* BaCuO2 [P42/mmc], element: O, temperature: 1200, vacancies: 2: PET-OMat corrected by r2SCAN+U, by classical dynamics log₁₀ Dtr of O (or upper bound) at 1200 K for a vacancy fraction of 2% on its sublattice (classical MD, DFT-corrected potential) -6.49 cm²/s, log₁₀ σ_O (ionic, 1200 K, 2% of O sites vacant, value or upper limit) -0.95 log₁₀ of S/cm, activation energy for O diffusion with 2% O vacancies from MD with a DFT-corrected potential 1.45 eV
* LaBiMg6O9 [P-1], element: O, temperature: 1200, vacancies: 2: PET-MAD corrected by r2SCAN, by classical dynamics log₁₀ Dtr of O (or upper bound) at 1200 K for a vacancy fraction of 2% on its sublattice (classical MD, DFT-corrected potential) -6.56 cm²/s, log₁₀ of the MD-simulated 1200 K O ionic conductivity σ (O vacancy fraction 2%, DFT-corrected machine-learning potential, may be an upper limit) -1.02 S/cm